Computed values

Q: What does transition-state theory on optB88-vdW//r²SCAN+rVV10 give for the reaction HfCp(NMe2)3 → Hf(C5H5)(NMe2)2* + NMe2* (HfCp(NMe2)3 = (cyclopentadienyl)tris(dimethylamido)hafnium) at a full inhibitor layer of butylphosphonic acid (bound by BuPO3H2 → PC4H10O3* + ½ H2; 5.4 per nm²) on clean Cu(111) (1.48 nm² surface unit cell, gas-phase pressure of 10 Pa) (remark: not checked against measurements; a surface atom is drawn up, over an unknown barrier; from a constrained structure, not a true saddle; its electronic state is in doubt; the final products' energy is unknown; the inhibitors move aside, over an unknown barrier; with estimated vibrations)?
A: The log10(net TOF / s⁻¹) at 150 °C, without competing reactions is -37.9, the log10(net TOF / s⁻¹) at 250 °C, without competing reactions is -31.7 and the log10(net TOF / s⁻¹) at 350 °C, without competing reactions is -27.5.

Q: What does r²SCAN+rVV10 give for strontium- and germanium-codoped wurtzite GaN, with 12.5% and 12.5% of cation sites occupied, respectively (zero external stress, random alloy modelled by one Ga$_{36}$Sr$_6$Ge$_6$N$_{48}$ SQS) (remark: not checked against measurements)?
A: The open-circuit LA velocity along c, v$_L$^D is 7.20 km/s.

Task: estimate the r²SCAN ΔSCF result for an O atom (neighbours Zn at 1.86 Å (which has 3 O), Ga at 1.87 Å (4 O), Ga at 1.91 Å (4 O); 2.46 Å from the defect) at an O vacancy (charge 0; the missing O was bonded to 2 Ga and 2 Zn; nearest metals Ga at 1.4 Å, Zn at 1.6 Å, Zn at 2.3 Å, Ga at 2.4 Å and Zn at 3.5 Å) in InGaZnO$_4$ (amorphous) (remark: not checked against measurements; a learned potential made the glass).
Answer: O 1s core-level binding energy shift relative to the O average in the defect-free film 0.96 eV

Q: What does r²SCAN+rVV10 give for the reaction Si-CH3 + NH3 → Si-NH2 + CH4 of one molecule with one Si-CH3 bond in hydrogenated amorphous SiCN with 39 atomic percent hydrogen (simulated as Si$_{36}$N$_{22}$C$_{28}$H$_{54}$) (pre-reactive complex, single site picked for low TS energy, d(Si–C) = 1.86 Å, attacked Si coordination 2 N + 2 C, leaving C coordination 3 H + 1 Si, angles to the bond at C = 110°, 111°, 112°) (remark: the glass is a bond-switching model)?
A: The attacked-Si Bader charge is 2.96 e, the Bader charge of the leaving carbon is -0.80 e, the AIM charge on the nitrogen atom from the reactant molecule is -1.18 e and the Bader charge of the transferred hydrogen is 0.40 e.

Task: estimate the B2GP-PLYP-D3(BJ)//ωB97X-D3(BJ) result for the gas-phase dissociative ionization e⁻ + Ta(NMe2)4 → Ta(NMe2)3 + NMe2⁺ + 2 e⁻ (remark: not checked against measurements; a ground state's spin is unsure; the ion is taken intact, though it has a lower isomer).
Answer: E$_{th}$ (thermochemical, 0 K) 12.43 eV

Task: estimate the PBE0-D3(BJ)//ωB97X-D3(BJ) result for the gas-phase protolysis MoOCl4 + (CH3)2NNH2 → MoO(CH3N(CH3)NH)Cl3 + HCl (remark: the same calculation in ωB97M-V missed its lab check on activation energies).
Answer: H(TS) − H(separated reactants) at 298 K on the singlet (S = 0) surface -51.1 kJ/mol

Task: estimate the r²SCAN+rVV10 result for α-quartz SiO$_2$(0001) with a geminal silanol density of 9.7 nm⁻², after 6.3 nm⁻² of surface OH was swapped for Cl (1.44 nm² surface cell).
Answer: mean Bader charge of added Cl bonded to 1 Si -0.77 e and r(Cl-Si), average bond length for added Cl atoms bonded to 1 Si 2.031 Å

Task: estimate the r2SCAN result for Si$_3$N$_4$ (P6$_3$/m) (structure type: β-Si$_3$N$_4$, uniaxial loading ⊥ (11$\bar{2}$0), zero lateral strain).
Answer: volumetric strain at a tensile strain of 1.2% 1.2 %, volumetric strain at a tensile strain of 3% 3.0 %, volumetric strain at a tensile strain of 6% 6.0 %, volumetric strain at a tensile strain of 9% 9.0 %, volumetric strain at a tensile strain of 12% 12.0 % and volumetric strain at a tensile strain of 15% 15.0 %

Task: estimate the rev-vdW-DF2 result for cluster of 3 Ni atoms on freestanding single-layer MoS$_2$ with one S vacancy per 16 top-layer S sites (best structure from the search, no reaction with the substrate) (remark: the same calculation in r2SCAN+rVV10 missed its lab check; the program warned about an electronic state).
Answer: E$_b$ = (E$_{slab}$ + n E$_{atom}$ − E$_{cluster}$/slab)/n 3.99 eV

Q: What does r²SCAN+rVV10 give for calcium- and titanium-codoped wurtzite AlN, with 16.7% and 16.7% of cation sites occupied, respectively (0 GPa, one Al$_{32}$Ca$_8$Ti$_8$N$_{48}$ quasirandom supercell, spatially uniform +P to −P switching through P6_3/mmc) (remark: this method missed its lab check; real films switch at far lower fields)?
A: The intrinsic coercive field from the maximum slope of the switching path, forward is 22.8 MV/cm and the E$_c$,int from the path's maximum slope, backward direction is 20.3 MV/cm.

Task: estimate the r2SCAN result for cleavage fracture on a (111) plane decorated with Mo_Al substitutional defects in Al (Fm$\bar{3}$m) (Γ_Mo = 3.63 nm⁻² (1 per 4 primitive 2D cells), cell charge q = 0, cleaved between atomic planes spaced by 2.30 Å) (remark: this method missed its lab check).
Answer: change in relaxed ideal work of fracture per Mo atom (energy at the new surface minus that in the bulk, negative if embrittling) 0.45 eV and relative change in relaxed work of separation with respect to the pure crystal 13.8 %

Task: estimate the optB88-vdW//rev-vdW-DF2 result for the reaction Zr(N(CH3)2)2(Cp)* → Zr(N(CH3)2)2* + (Cp)* on Si-terminated ZrSi2(021) (axes c < a < b) (remark: the same calculation in rev-vdW-DF2 missed its lab check; the saddle has no imaginary mode on a rigid slab; the barrier may be far too high, as the path may not begin at the reactant's lowest pose; DFT didn't follow the whole path).
Answer: reaction barrier measured from the adsorbed reactant 1.87 eV

Q: What does B2GP-PLYP-D3(BJ)//ωB97X-D3(BJ) give for the gas-phase dissociative electron attachment e⁻ + ZrPhCl3 → ZrCl3⁻ + Ph (remark: not checked against measurements; a ground state's spin is unsure; spin-contaminated)?
A: The E$_{th}$ (thermochemical, 0 K) is 2.30 eV.

Q: What does r²SCAN on HSE06 geometries give for the B self-interstitial in c-BN (charge state +2, total spin 1/2, approximate point group C3v) (remark: this charge is never the stable one)?
A: The summed spin population Σρ(B) is 0.75 electrons and the summed spin population Σρ(N) is 0.25 electrons.

Task: estimate the B2GP-PLYP-D3(BJ)//ωB97X-D3(BJ) result for the gas-phase dissociation In(dmae) → In + dmae (dmae: 2-dimethylaminoethoxo) (remark: not checked against measurements).
Answer: bond strength (BDE, 0 K) 4.02 eV

Q: What does transition-state theory on r²SCAN+rVV10 (no better than guessing on published processes) give for the initial uptake of bis(ethylcyclopentadienyl)ruthenium after the inhibitor bis(dimethylamino)dimethylsilane (100 Pa; a full layer wherever it stays) on Ru(0001) (bare) vs. AlN(0001) (top Al sites: 3/4 NH$_2$, 1/4 NH$_3$) (precursor supplied at 10 Pa) (remark: this method missed its lab check on sticking probabilities; first steps on ideal surfaces, not a film's selectivity; this approach missed its lab check on selectivity; uptake on AlN may be too low; uptake on Ru(0001) is rough)?
A: The decadic logarithm of the uptake rate ratio r(Ru(0001))/r(AlN) at 150 °C is 31.8, the decadic logarithm of the uptake rate ratio r(Ru(0001))/r(AlN) at 250 °C is 25.5 and the decadic logarithm of the uptake rate ratio r(Ru(0001))/r(AlN) at 350 °C is 21.2.